Simulation summary

[r2SCAN ΔSCF on r2SCAN+rVV10 geometries] clean α-Al2O3(0001), surface Al atom (bonded to 3 O, and to C of the adsorbate; 0.5 Å above the adsorbate-free surface's top heavy atom; one of 2 alike) beside reacted GaMe3 (split into CH3Ga (on O) and 2 × CH3 (on Al)), θ = 0.73 nm⁻² (remark: its lab check passed, but had no case like this; its calibration, in a metal, may not carry over; other products may be lower): binding energy E_b of the aluminum 2p3/2 level with respect to the vacuum level of the surface without adsorbates (calibrated to one measured line) = 77.60 eV